| crystal | symmetry | case | theory | remark | highest optical phonon frequency at Γ [cm⁻¹] |
|---|---|---|---|---|---|
| Fe2CoPd3 | P2/m | - | EAM (force field) | without LO-TO splitting | 250 |
| K4BeAsP | R3m | - | PET-OMAD-S (machine-learned potential) | without LO-TO splitting | 824 |
| cubic IrAu₃ | Pm3̄m, #221 | - | PET-OMat-S (machine-learned potential) | without LO-TO splitting | 155 |
| rhombohedral Ge₃ZnS₄ | R3̄m, #166 | - | DFT-PBEsol | without LO-TO splitting | 267 |
| cubic RhPt₃ | Pm3̄m, #221 | ε_biax = +1.2% in the (001) plane | PET-OMat-S (machine-learned potential) | without LO-TO splitting | 194 |
| AgAuSn | F-43m | - | PET-OMat-S (machine-learned potential) | without LO-TO splitting | 121 |
| trigonal ZrTaGaC | P3̄m1, #164 | - | PET-MAD-S 1.6 (machine-learned potential) | without LO-TO splitting | 601 |
| trigonal ordered Sn₀.₁₈₇₅Ge₀.₇₅Si₀.₀₆₂₅ | P3m1, #156 | - | MACE-MPA-0 (machine-learned potential) | without LO-TO splitting | 324 |